With DD-r2SCAN, we obtain for Rh on Si's site in β-Si3N4 in P63/m (net spin 2 μB at charge -1 and 3 μB at charge -2) (remark: such values missed their lab check) a reorganisation energy λ for q = -1, starting at the q = -2 equilibrium geometry of 0.81 eV, a Huang–Rhys factor in charge state -1, starting from the geometry of charge state -2 of 16, a ħΩ (charge -1, -1/-2 configuration coordinate) of 42 meV, a reorganisation energy λ for q = -2, starting at the q = -1 equilibrium geometry of 0.90 eV, a Huang–Rhys factor in charge state -2, starting from the geometry of charge state -1 of 18 and a ħΩ (charge -2, -1/-2 configuration coordinate) of 43 meV.

With r²SCAN, we obtain for sodium and gallium co-doped ZnO, hexagonal BN-like polymorph with planarity enforced, 25% and 25% of cation sites respectively (stress-free, Zn24Na12Ga12O48 SQS supercell, one configuration) (remark: not checked against measurements) a lattice constant a of 3.525 Å and a c-axis lattice constant of 4.369 Å.